First-principles data

formula	system	functional	remark	result
GeSe in the amorphous state	reaction Ge-Se + HF → Ge-F + H-Se of one molecule with one Ge-Se bond, at one 2.55 Å bond picked for a low transition state, with the attacked Ge bonded to 2 Se, and the leaving Se to 2 Ge at an angle of 107° to the bond, at the transition state	r2SCAN+rVV10	a learned potential made the glass; the attacked bond doesn't fully break	net charge on the attacked Ge by Bader partitioning 0.88 e; Bader charge on the leaving Se atom -0.50 e; Bader charge of the fluorine from the molecule -0.76 e; Bader charge on the transferred H atom 0.38 e
amorphous GeO2	reaction Ge-O + HBr → Ge-Br + H-O of one molecule with one Ge-O bond, at one 1.74 Å bond picked as typical, with the attacked Ge bonded to 4 O, and the leaving O to 2 Ge at an angle of 127° to the bond, at the transition state	r2SCAN+rVV10	a learned potential made the glass; the attacked bond doesn't fully break; a higher saddle may lie on the way	net charge on the attacked Ge by Bader partitioning 2.40 e; Bader charge on the leaving O atom -1.26 e; Bader charge of the bromine from the molecule -0.57 e; Bader charge on the transferred H atom 0.68 e